Relaxed structures from a DFT study of these cases:
- tetrakis(dimethylamido)hafnium adsorbed on a full inhibitor layer of (3-aminopropyl)triethoxysilane (bound by APTES + H* → SiC7H18NO2* + C2H6O; 1.7 per nm²) on amorphous HfO2 with 6.7 OH per nm²
- the reaction Hf(NMe2)4 → HfC8H24N4(H)* (in which the surface's O-H bond parts, with what it took from the surface in brackets; Hf(NMe2)4 = tetrakis(dimethylamido)hafnium) at a full inhibitor layer of (3-aminopropyl)triethoxysilane (bound by APTES + H* → SiC7H18NO2* + C2H6O; 1.7 per nm²) on amorphous HfO2 with 6.7 OH per nm²
- the reaction [C7H17NO2Si]H* + Hf(NMe2)4 → [C7H17NO2Si]Hf(NMe2)3* + HNMe2 (Hf(NMe2)4 = tetrakis(dimethylamido)hafnium) at a full inhibitor layer of (3-aminopropyl)triethoxysilane (bound by APTES + H* → SiC7H18NO2* + C2H6O; 1.7 per nm²) on amorphous HfO2 with 6.7 OH per nm²
- the reaction O-H* + Hf(NMe2)4 → O-Hf(NMe2)3* + HNMe2 (Hf(NMe2)4 = tetrakis(dimethylamido)hafnium) at a full inhibitor layer of (3-aminopropyl)triethoxysilane (bound by APTES + H* → SiC7H18NO2* + C2H6O; 1.7 per nm²) on amorphous HfO2 with 6.7 OH per nm²
- tetrakis(dimethylamido)hafnium adsorbed on a full inhibitor layer of (3-aminopropyl)triethoxysilane (bound by APTES + H* → SiC7H18NO2* + C2H6O; 1.7 per nm²), less one molecule per cell, on amorphous HfO2 with 6.7 OH per nm²
- the reaction Hf(NMe2)4 → HfC8H24N4(H)* (in which the surface's O-H bond parts, with what it took from the surface in brackets; Hf(NMe2)4 = tetrakis(dimethylamido)hafnium) at a full inhibitor layer of (3-aminopropyl)triethoxysilane (bound by APTES + H* → SiC7H18NO2* + C2H6O; 1.7 per nm²), less one molecule per cell, on amorphous HfO2 with 6.7 OH per nm²
- the reaction O-H* + Hf(NMe2)4 → O-Hf(NMe2)3* + HNMe2 (Hf(NMe2)4 = tetrakis(dimethylamido)hafnium) at a full inhibitor layer of (3-aminopropyl)triethoxysilane (bound by APTES + H* → SiC7H18NO2* + C2H6O; 1.7 per nm²), less one molecule per cell, on amorphous HfO2 with 6.7 OH per nm²
- the reaction [C7H17NO2Si]H* + Hf(NMe2)4 → [C7H17NO2Si]Hf(NMe2)3* + HNMe2 (Hf(NMe2)4 = tetrakis(dimethylamido)hafnium) at a full inhibitor layer of (3-aminopropyl)triethoxysilane (bound by APTES + H* → SiC7H18NO2* + C2H6O; 1.7 per nm²), less one molecule per cell, on amorphous HfO2 with 6.7 OH per nm²

They can include metastable forms and reference structures, such as a clean host or a free molecule. Learned potentials proposed many of the starting structures, and made any amorphous part.

A slab (C15H55Hf29N5O65Si), relaxed in r2SCAN+rVV10 with the first 49 atoms held:
170
Lattice="11.0452 0 0 -0.3012 10.8186 0 0 0 32.5" pbc="T T F"
H 3.936 6.808 6
O 4.147 7.473 6.655
H 0.503 1.544 7.021
H 2.618 3.776 7.005
O 1.034 0.885 7.479
O 1.971 3.436 7.627
H 6.892 8.544 7.691
O 1.544 9.102 7.869
O 9.528 8.735 8.066
Hf 3.057 7.979 8.209
H 4.377 10.627 8.22
O 2.018 6.307 8.3
O 4.565 9.685 8.312
O 6.901 8.257 8.61
Hf -0.088 9.996 8.559
O 10.165 4.413 8.75
Hf 2.333 1.742 8.914
O 4.261 1.958 8.916
Hf 1.026 4.792 8.981
H 6.879 6.044 8.958
O 9.872 0.572 9.287
O 6.962 5.309 9.578
O 7.571 2.533 9.751
Hf 8.725 8.243 9.782
O 1.72 0.124 9.932
Hf 5.617 9.168 10.042
O 1.548 3.061 10.13
Hf 8.717 4.309 10.109
O 3.958 7.954 10.117
Hf 5.618 2.347 10.356
O 9.403 6.454 10.389
O 10.53 9.066 10.431
O 5.564 0.263 10.567
Hf 8.797 1.012 10.78
O 7.66 9.826 10.836
O 0.983 5.385 10.872
O 5.046 4.194 10.951
O 6.887 7.56 10.973
O 9.74 2.813 11.216
Hf 6.206 5.764 11.69
O 1.466 8.172 11.661
Hf 0.733 10.249 11.7
Hf -0.152 6.857 11.828
Hf 0.517 3.438 11.92
O 7.726 4.499 11.956
O 4.279 2.079 12.061
O 6.846 1.814 12.203
Hf 3.387 7.977 12.179
O 5.192 9.052 12.168
O 9.966 0.151 12.244
O 0.979 1.475 12.331
O 4.173 6.11 12.334
O 10.297 5.028 12.595
O 2.812 10.169 12.557
Hf 5.168 0.301 12.661
Hf 4.015 4.007 12.749
O 9.399 8.087 12.782
Hf 7.37 8.733 12.758
O 2.085 3.831 13.167
O 6.738 6.892 13.465
Hf 7.458 3.101 13.638
O 5.742 4.215 13.643
O 6.667 10.462 13.558
O 0.468 9.884 13.712
O 0.382 6.854 13.899
Hf 10.779 1.051 13.963
O 8.848 1.704 14.247
O 3.035 8.102 14.232
O -0.087 3.142 14.254
O 4.381 0.249 14.548
Hf 10.212 5.138 14.578
Hf 10.165 8.563 14.722
Hf 2.254 10.088 14.74
O 8.264 4.688 14.801
O 7.961 8.757 14.847
H 5.767 4.901 14.924
O 3.201 5.126 14.993
O 1.566 1.209 15.055
O 6.558 1.856 15.168
Hf 1.854 3.315 15.176
Hf 7.953 0.14 15.261
Hf 1.95 6.776 15.334
O 9.675 10.481 15.329
O 3.865 2.82 15.448
Hf 7.408 6.714 15.357
O 9.448 6.822 15.624
O 0.744 5.051 15.815
O 5.841 5.37 15.84
O 0.994 8.569 15.847
Hf 4.953 1.288 16.189
O 3.012 10.556 16.75
O 6.114 10.554 16.674
Hf 4.192 4.613 16.779
O 6.52 7.768 16.845
H 6.043 9.587 16.849
H 0.326 0.855 16.982
H 9.312 2.046 17
O 3.067 6.53 17.072
N 8.786 1.218 17.271
O 2.325 3.628 17.274
H 5.872 7.301 17.382
O 5.244 2.9 17.578
H 8.228 4.061 17.613
H 1.657 4.195 17.677
H 3.104 7.295 17.685
H 7.99 1.567 17.797
H 9.179 10.131 17.843
H 7.155 5.419 17.937
C 0.083 0.685 18.032
C 9.638 0.352 18.144
H 0.288 9.427 18.087
H 5.902 3.109 18.293
Si 2.493 10.247 18.257
C 7.852 4.726 18.408
H 0.298 1.615 18.572
C 0.647 10.352 18.556
O 4.845 5.385 18.654
O 2.91 8.688 18.701
H 8.716 5.307 18.773
H 4.272 6.126 18.88
H 9.305 0.438 19.183
O 3.695 0.459 19.162
H 1.796 6.213 19.262
H 7.041 7.285 19.252
H 0.55 7.471 19.279
H 6.341 0.464 19.501
H 8.769 2.565 19.475
H 3.426 3.086 19.536
N 7.193 3.991 19.481
H 0.485 10.228 19.636
C 1.419 7.078 19.809
H 6.07 8.665 19.758
C 2.491 8.135 19.972
C 6.695 7.835 20.129
C 8.214 3.21 20.172
H 2.012 3.931 20.194
C 5.752 0.829 20.348
H 5.651 1.912 20.258
C 4.397 0.17 20.368
H 3.384 7.71 20.444
C 2.96 3.428 20.46
H 4.217 9.908 20.48
H 7.582 8.29 20.601
H 2.131 8.938 20.623
H 8.97 3.853 20.651
Hf 5.716 4.973 20.713
H 1.099 6.735 20.795
H 7.782 2.58 20.948
H 2.677 2.532 21.037
N 5.987 6.976 21.054
H 3.807 0.535 21.217
N 3.83 4.295 21.217
H 6.293 0.606 21.27
H 5.007 8.523 22.13
C 5.685 7.669 22.286
H 2.278 5.186 22.352
N 6.509 4.347 22.517
C 3.224 4.636 22.486
H 8.02 5.809 22.489
H 6.599 8.071 22.752
H 5.215 2.741 22.883
H 5.217 6.996 23.006
H 2.984 3.738 23.078
H 8.549 4.226 23.095
C 7.708 4.939 23.075
H 3.892 5.252 23.09
H 6.91 2.419 23.3
C 6.121 3.192 23.291
H 7.551 5.272 24.113
H 5.93 3.45 24.346

A slab (C15H55Hf29N5O65Si), relaxed in r2SCAN+rVV10 with the first 49 atoms held:
170
Lattice="11.0452 0 0 -0.3012 10.8186 0 0 0 32.5" pbc="T T F"
H 3.936 6.808 6
O 4.147 7.473 6.655
H 0.503 1.544 7.021
H 2.618 3.776 7.005
O 1.034 0.885 7.479
O 1.971 3.436 7.627
H 6.892 8.544 7.691
O 1.544 9.102 7.869
O 9.528 8.735 8.066
Hf 3.057 7.979 8.209
H 4.377 10.627 8.22
O 2.018 6.307 8.3
O 4.565 9.685 8.312
O 6.901 8.257 8.61
Hf -0.088 9.996 8.559
O 10.165 4.413 8.75
Hf 2.333 1.742 8.914
O 4.261 1.958 8.916
Hf 1.026 4.792 8.981
H 6.879 6.044 8.958
O 9.872 0.572 9.287
O 6.962 5.309 9.578
O 7.571 2.533 9.751
Hf 8.725 8.243 9.782
O 1.72 0.124 9.932
Hf 5.617 9.168 10.042
O 1.548 3.061 10.13
Hf 8.717 4.309 10.109
O 3.958 7.954 10.117
Hf 5.618 2.347 10.356
O 9.403 6.454 10.389
O 10.53 9.066 10.431
O 5.564 0.263 10.567
Hf 8.797 1.012 10.78
O 7.66 9.826 10.836
O 0.983 5.385 10.872
O 5.046 4.194 10.951
O 6.887 7.56 10.973
O 9.74 2.813 11.216
Hf 6.206 5.764 11.69
O 1.466 8.172 11.661
Hf 0.733 10.249 11.7
Hf -0.152 6.857 11.828
Hf 0.517 3.438 11.92
O 7.726 4.499 11.956
O 4.279 2.079 12.061
O 6.846 1.814 12.203
Hf 3.387 7.977 12.179
O 5.192 9.052 12.168
O 9.974 0.151 12.239
O 0.986 1.479 12.333
O 4.173 6.11 12.334
O 10.295 5.03 12.593
O 2.809 10.169 12.556
Hf 5.164 0.298 12.656
Hf 4.024 4.001 12.764
O 9.397 8.09 12.783
Hf 7.365 8.731 12.761
O 2.084 3.859 13.162
O 6.735 6.893 13.469
Hf 7.465 3.107 13.627
O 5.759 4.233 13.638
O 6.663 10.465 13.558
O 0.471 9.887 13.713
O 0.382 6.86 13.9
Hf 10.779 1.05 13.958
O 8.849 1.702 14.235
O -0.087 3.142 14.243
O 3.038 8.109 14.236
O 4.379 0.233 14.544
Hf 10.216 5.142 14.576
Hf 10.162 8.566 14.718
Hf 2.252 10.089 14.749
O 8.272 4.687 14.813
H 5.784 4.883 14.949
O 7.955 8.755 14.85
O 3.205 5.156 15
O 1.567 1.211 15.057
O 6.566 1.879 15.166
Hf 1.853 3.313 15.159
Hf 7.951 0.144 15.257
Hf 1.948 6.783 15.335
O 9.672 10.48 15.319
O 3.874 2.847 15.352
Hf 7.416 6.703 15.36
O 9.455 6.824 15.622
O 0.744 5.048 15.81
O 1.004 8.587 15.845
O 5.86 5.342 15.868
Hf 4.936 1.325 16.152
O 6.109 10.592 16.678
Hf 4.171 4.633 16.782
O 3.034 10.624 16.794
O 6.589 7.721 16.897
H 6.013 9.639 16.881
H 0.32 0.847 16.984
H 9.362 2.03 16.956
O 3.027 6.524 17.096
N 8.807 1.223 17.232
O 2.321 3.61 17.252
H 7.745 3.689 17.537
H 5.987 7.236 17.472
O 5.105 2.866 17.6
H 1.649 4.182 17.64
H 8.02 1.604 17.746
H 3.061 7.299 17.701
H 9.145 10.121 17.818
C 0.066 0.65 18.027
H 0.263 9.387 18.004
C 9.619 0.341 18.119
H 7.336 5.25 18.197
Si 2.453 10.265 18.274
H 5.713 3.086 18.398
C 7.711 4.262 18.476
C 0.607 10.291 18.518
H 0.295 1.56 18.594
O 4.845 5.406 18.653
O 2.966 8.717 18.655
H 8.742 4.381 18.84
H 4.383 6.232 18.833
H 9.272 0.435 19.152
H 7.35 7.12 19.294
O 3.409 0.437 19.4
H 5.383 1.016 19.392
H 1.899 6.325 19.448
H 7.502 1.623 19.53
N 6.848 3.661 19.49
H 3.333 3.213 19.611
H 0.435 10.127 19.591
H 0.704 7.61 19.676
H 6.562 8.628 19.741
H 4.819 10.118 19.713
C 4.734 0.306 19.914
C 1.644 7.2 20.047
C 2.748 8.233 20.001
C 7.493 2.536 20.147
C 6.993 7.698 20.149
H 1.967 4.134 20.265
H 3.697 7.805 20.345
H 8.536 2.758 20.418
C 2.869 3.559 20.536
Hf 5.649 4.944 20.73
H 7.877 7.992 20.742
H 2.514 9.079 20.656
N 6.044 6.951 20.944
H 6.965 2.276 21.065
H 2.521 2.664 21.073
H 1.497 6.868 21.077
N 3.783 4.345 21.338
C 4.738 0.591 21.399
H 4.449 1.624 21.593
H 5.734 0.426 21.816
H 5.249 8.662 21.904
H 3.738 10.75 21.918
C 5.69 7.681 22.142
H 8.134 5.814 22.152
N 6.577 4.446 22.516
H 2.29 5.273 22.525
C 3.202 4.664 22.624
H 4.962 7.128 22.739
H 8.671 4.259 22.814
C 7.868 5.014 22.848
H 6.569 7.87 22.779
H 5.258 2.986 23.242
H 2.914 3.753 23.173
H 3.912 5.211 23.248
H 6.972 2.58 23.449
C 6.24 3.407 23.46
H 7.878 5.438 23.865
H 6.223 3.79 24.494

A slab (C7H31Hf28NO65Si), relaxed in r2SCAN+rVV10 with the first 49 atoms held:
133
Lattice="11.0452 0 0 -0.3012 10.8186 0 0 0 30" pbc="T T F"
H 3.936 6.808 6
O 4.147 7.473 6.655
H 0.503 1.544 7.021
H 2.618 3.776 7.005
O 1.034 0.885 7.479
O 1.971 3.436 7.627
H 6.892 8.544 7.691
O 1.544 9.102 7.87
O 9.528 8.735 8.066
Hf 3.057 7.979 8.209
H 4.377 10.627 8.22
O 2.018 6.307 8.3
O 4.565 9.685 8.312
O 6.901 8.257 8.61
Hf -0.088 9.996 8.559
O 10.165 4.413 8.75
Hf 2.333 1.742 8.914
O 4.261 1.958 8.916
Hf 1.026 4.792 8.981
H 6.879 6.044 8.958
O 9.872 0.572 9.287
O 6.962 5.309 9.578
O 7.571 2.533 9.751
Hf 8.725 8.243 9.782
O 1.72 0.124 9.932
Hf 5.617 9.168 10.042
O 1.548 3.061 10.13
Hf 8.717 4.309 10.109
O 3.958 7.954 10.117
Hf 5.618 2.347 10.356
O 9.403 6.454 10.389
O 10.53 9.066 10.431
O 5.564 0.263 10.567
Hf 8.797 1.012 10.78
O 7.66 9.826 10.836
O 0.983 5.385 10.872
O 5.046 4.194 10.951
O 6.887 7.56 10.973
O 9.74 2.813 11.216
Hf 6.206 5.764 11.69
O 1.466 8.172 11.661
Hf 0.733 10.249 11.7
Hf -0.152 6.857 11.828
Hf 0.517 3.438 11.92
O 7.726 4.499 11.956
O 4.279 2.079 12.061
O 6.846 1.814 12.203
Hf 3.387 7.977 12.179
O 5.192 9.052 12.168
O 9.973 0.155 12.241
O 0.986 1.482 12.334
O 4.173 6.112 12.333
Hf 5.176 0.3 12.648
O 10.296 5.032 12.595
O 2.795 10.171 12.551
Hf 4.028 3.998 12.774
O 9.397 8.093 12.789
Hf 7.366 8.723 12.766
O 2.083 3.88 13.157
O 6.737 6.895 13.476
Hf 7.471 3.118 13.617
O 5.773 4.254 13.622
O 6.675 10.465 13.553
O 0.456 9.89 13.713
O 0.385 6.865 13.906
Hf 10.781 1.055 13.959
O 8.853 1.711 14.227
O -0.078 3.145 14.245
O 3.029 8.109 14.236
O 4.391 0.163 14.536
Hf 10.227 5.145 14.579
Hf 10.153 8.574 14.725
Hf 2.234 10.08 14.743
O 8.286 4.685 14.823
H 5.79 4.891 14.937
O 7.95 8.758 14.862
O 1.573 1.212 15.049
O 3.198 5.183 15.008
O 6.549 1.875 15.119
Hf 7.949 0.159 15.249
Hf 1.866 3.321 15.151
O 3.889 2.846 15.263
Hf 1.945 6.789 15.347
O 9.665 10.494 15.345
Hf 7.43 6.7 15.379
O 9.469 6.827 15.624
O 0.748 5.047 15.823
O 1.002 8.607 15.848
O 5.872 5.342 15.857
Hf 4.908 1.319 16.082
O 6.11 10.612 16.673
Hf 4.186 4.684 16.804
O 3.015 10.681 16.801
H 0.211 0.999 16.94
H 9.248 2.205 16.892
H 6.002 9.668 16.896
O 6.674 7.657 16.982
O 3.031 6.547 17.112
N 8.72 1.394 17.201
O 2.357 3.588 17.237
O 5.103 2.83 17.554
H 1.676 4.151 17.624
H 6.15 7.12 17.588
H 7.89 1.761 17.656
H 3.11 7.29 17.738
H 0.152 9.544 17.909
C -0.008 0.819 17.993
H 9.014 10.342 17.952
C 9.533 0.578 18.15
Si 2.365 10.375 18.26
C 0.509 10.426 18.45
H 0.287 1.719 18.543
H 5.319 2.989 18.477
O 4.855 5.227 18.627
O 2.876 8.843 18.696
H 5.306 0.653 19.041
H 4.53 5.964 19.144
H 9.222 0.778 19.18
O 3.257 0.589 19.394
H 1.837 6.441 19.439
H 0.322 10.235 19.516
H 0.611 7.695 19.643
C 4.593 0.589 19.875
C 1.547 7.303 20.042
C 2.626 8.366 20.026
H 4.518 2.699 20.335
H 3.571 7.962 20.408
H 4.503 10.461 20.389
H 2.35 9.204 20.677
C 4.772 1.755 20.822
H 1.373 6.963 21.066
H 5.802 1.806 21.181
H 4.112 1.644 21.683

A slab (C7H31Hf28NO65Si), relaxed in r2SCAN+rVV10 with the first 49 atoms held:
133
Lattice="11.0452 0 0 -0.3012 10.8186 0 0 0 30" pbc="T T F"
H 3.936 6.808 6
O 4.147 7.473 6.655
H 0.503 1.544 7.021
H 2.618 3.776 7.005
O 1.034 0.885 7.479
O 1.971 3.436 7.627
H 6.892 8.544 7.691
O 1.544 9.102 7.87
O 9.528 8.735 8.066
Hf 3.057 7.979 8.209
H 4.377 10.627 8.22
O 2.018 6.307 8.3
O 4.565 9.685 8.312
O 6.901 8.257 8.61
Hf -0.088 9.996 8.559
O 10.165 4.413 8.75
Hf 2.333 1.742 8.914
O 4.261 1.958 8.916
Hf 1.026 4.792 8.981
H 6.879 6.044 8.958
O 9.872 0.572 9.287
O 6.962 5.309 9.578
O 7.571 2.533 9.751
Hf 8.725 8.243 9.782
O 1.72 0.124 9.932
Hf 5.617 9.168 10.042
O 1.548 3.061 10.13
Hf 8.717 4.309 10.109
O 3.958 7.954 10.117
Hf 5.618 2.347 10.356
O 9.403 6.454 10.389
O 10.53 9.066 10.431
O 5.564 0.263 10.567
Hf 8.797 1.012 10.78
O 7.66 9.826 10.836
O 0.983 5.385 10.872
O 5.046 4.194 10.951
O 6.887 7.56 10.973
O 9.74 2.813 11.216
Hf 6.206 5.764 11.69
O 1.466 8.172 11.661
Hf 0.733 10.249 11.7
Hf -0.152 6.857 11.828
Hf 0.517 3.438 11.92
O 7.726 4.499 11.956
O 4.279 2.079 12.061
O 6.846 1.814 12.203
Hf 3.387 7.977 12.179
O 5.192 9.052 12.168
O 9.978 0.161 12.239
O 0.995 1.488 12.338
O 4.178 6.116 12.342
O 2.792 10.171 12.544
Hf 5.177 0.296 12.638
O 10.293 5.037 12.596
Hf 4.038 3.978 12.803
O 9.393 8.098 12.792
Hf 7.363 8.724 12.773
O 2.077 3.934 13.152
O 6.737 6.899 13.484
Hf 7.495 3.131 13.598
O 5.803 4.273 13.604
O 6.673 10.473 13.561
O 0.453 9.897 13.716
O 0.379 6.874 13.913
Hf 10.78 1.057 13.958
O 8.854 1.709 14.228
O -0.075 3.149 14.229
O 3.017 8.121 14.242
O 4.393 0.16 14.518
Hf 10.231 5.153 14.579
Hf 10.145 8.58 14.73
Hf 2.234 10.083 14.741
O 8.297 4.682 14.822
H 5.822 4.829 14.939
O 7.95 8.764 14.871
O 1.57 1.229 15.049
O 3.215 5.235 15.029
O 6.57 1.929 15.148
O 3.894 2.859 15.078
Hf 1.872 3.322 15.121
Hf 7.951 0.165 15.257
O 9.664 10.502 15.35
Hf 7.423 6.69 15.387
Hf 1.927 6.81 15.358
O 9.462 6.829 15.629
O 0.754 5.042 15.82
O 5.906 5.26 15.869
O 0.99 8.626 15.857
Hf 4.898 1.371 16.015
O 6.083 10.654 16.656
Hf 4.178 4.767 16.814
O 3.017 10.716 16.759
H 0.275 1.007 16.938
H 9.255 2.197 16.904
H 5.936 9.716 16.875
O 6.624 7.622 16.966
O 2.962 6.54 17.147
N 8.753 1.374 17.227
O 2.382 3.587 17.216
H 1.679 4.164 17.542
O 4.905 2.813 17.61
H 6.054 7.122 17.571
H 7.928 1.723 17.705
H 3.133 7.231 17.808
C 0.058 0.879 17.999
H 9.131 10.341 17.959
H 0.277 9.622 18.051
C 9.609 0.583 18.163
H 4.316 2.562 18.337
Si 2.471 10.454 18.264
H 0.309 1.821 18.498
O 4.906 5.599 18.51
C 0.622 10.548 18.528
O 2.94 8.925 18.713
H 5.608 5.107 18.945
H 9.298 0.766 19.196
H 5.594 0.872 19.2
O 3.533 0.695 19.285
H 1.875 6.56 19.528
H 0.457 10.417 19.607
H 0.693 7.852 19.789
C 4.823 0.466 19.865
H 4.712 10.211 19.952
C 1.638 7.433 20.137
C 2.751 8.457 20.057
H 3.697 8.009 20.374
H 2.541 9.304 20.723
H 4.691 2.209 21.122
C 4.884 1.139 21.216
H 1.512 7.104 21.171
H 5.871 1.004 21.663
H 4.137 0.716 21.89

A slab (C7H31Hf28NO65Si), relaxed in r2SCAN+rVV10 with the first 49 atoms held:
133
Lattice="11.0452 0 0 -0.3012 10.8186 0 0 0 30" pbc="T T F"
H 3.936 6.808 6
O 4.147 7.473 6.655
H 0.503 1.544 7.021
H 2.618 3.776 7.005
O 1.034 0.885 7.479
O 1.971 3.436 7.627
H 6.892 8.544 7.691
O 1.544 9.102 7.87
O 9.528 8.735 8.066
Hf 3.057 7.979 8.209
H 4.377 10.627 8.22
O 2.018 6.307 8.3
O 4.565 9.685 8.312
O 6.901 8.257 8.61
Hf -0.088 9.996 8.559
O 10.165 4.413 8.75
Hf 2.333 1.742 8.914
O 4.261 1.958 8.916
Hf 1.026 4.792 8.981
H 6.879 6.044 8.958
O 9.872 0.572 9.287
O 6.962 5.309 9.578
O 7.571 2.533 9.751
Hf 8.725 8.243 9.782
O 1.72 0.124 9.932
Hf 5.617 9.168 10.042
O 1.548 3.061 10.13
Hf 8.717 4.309 10.109
O 3.958 7.954 10.117
Hf 5.618 2.347 10.356
O 9.403 6.454 10.389
O 10.53 9.066 10.431
O 5.564 0.263 10.567
Hf 8.797 1.012 10.78
O 7.66 9.826 10.836
O 0.983 5.385 10.872
O 5.046 4.194 10.951
O 6.887 7.56 10.973
O 9.74 2.813 11.216
Hf 6.206 5.764 11.69
O 1.466 8.172 11.661
Hf 0.733 10.249 11.7
Hf -0.152 6.857 11.828
Hf 0.517 3.438 11.92
O 7.726 4.499 11.956
O 4.279 2.079 12.061
O 6.846 1.814 12.203
Hf 3.387 7.977 12.179
O 5.192 9.052 12.168
O 9.981 0.16 12.236
O 0.997 1.489 12.336
O 4.176 6.116 12.339
O 2.79 10.171 12.544
Hf 5.177 0.297 12.639
O 10.292 5.04 12.593
Hf 4.037 3.979 12.798
O 9.395 8.097 12.795
Hf 7.362 8.72 12.773
O 2.077 3.945 13.157
O 6.736 6.897 13.483
Hf 7.491 3.131 13.597
O 5.8 4.275 13.6
O 6.674 10.47 13.555
O 0.453 9.898 13.717
O 0.387 6.873 13.918
Hf 10.777 1.058 13.955
O 8.854 1.711 14.224
O -0.077 3.15 14.219
O 3.015 8.123 14.248
O 4.392 0.154 14.518
Hf 10.233 5.152 14.576
Hf 10.143 8.581 14.73
Hf 2.232 10.086 14.744
O 8.299 4.681 14.824
H 5.813 4.836 14.937
O 7.945 8.759 14.873
O 1.56 1.232 15.051
O 6.565 1.925 15.13
O 3.89 2.867 15.08
Hf 1.867 3.319 15.122
O 3.222 5.256 15.051
Hf 7.946 0.167 15.249
O 9.658 10.503 15.346
Hf 7.43 6.679 15.384
Hf 1.922 6.813 15.371
O 9.468 6.828 15.626
O 0.75 5.035 15.818
O 5.903 5.261 15.868
O 0.992 8.632 15.86
Hf 4.897 1.377 16.014
O 6.076 10.652 16.645
Hf 4.178 4.746 16.822
O 3.004 10.782 16.769
H 0.185 1.015 16.93
H 9.196 2.215 16.923
H 5.929 9.716 16.863
O 6.664 7.582 16.996
N 8.69 1.384 17.218
O 2.379 3.577 17.214
O 2.911 6.502 17.197
H 1.685 4.168 17.534
O 4.949 2.824 17.589
H 6.119 7.039 17.588
H 7.847 1.716 17.677
H 9.031 10.337 17.949
C 11.019 0.856 17.988
H 2.967 7.044 17.992
H 0.233 9.595 17.955
C 9.526 0.576 18.155
H 4.39 2.484 18.313
Si 2.385 10.595 18.261
H 4.779 8.475 18.437
H 0.236 1.786 18.507
O 4.914 5.582 18.514
C 0.537 10.509 18.477
H 5.589 5.065 18.963
O 2.925 9.213 18.973
O 3.333 1.072 19.084
H 9.219 0.761 19.189
C 4.316 9.018 19.267
H 4.821 9.988 19.35
H 0.362 10.32 19.545
H 3.434 3.461 20.249
C 2.987 1.36 20.438
H 1.902 1.503 20.516
H 3.965 7.261 20.451
C 4.452 8.232 20.549
H 4.793 2.471 20.81
H 5.507 8.053 20.768
C 3.712 2.612 20.877
H 3.257 0.509 21.076
H 4.005 8.775 21.384
H 3.464 2.855 21.912
